Calculations on Mo3NbTi2 (R-3m) with mBEEF yield a mean atomic volume of 16.9 Å^3/atom.